Y2Pd4GaSn3 in C222, point defect Pt_Pd (site 2 of 3), 1/12 substitution by DFT-PBEsol -> density of electronic states g(E) within roughly 0.4 eV on either side of the Fermi level 0.516 states/eV per atom
Ti2MoC2Si in P6_3mc, point defect Va_C (q = 0) (next to 6 Ti), 48-atom supercell by DFT-PBEsol -> density of electronic states g(E) within roughly 0.4 eV on either side of the Fermi level 0.377 states/eV per atom
Ta3NbNi4 in I4mm by DFT (LDA) -> density of electronic states g(E) within roughly 0.4 eV on either side of the Fermi level 0.608 states/eV per atom
Ti2AlC MAX phase in P6_3/mmc, point defect Co_Ti, 1/16 substitution by DFT-HSE06 -> density of electronic states g(E) within roughly 0.4 eV on either side of the Fermi level 0.325 states/eV per atom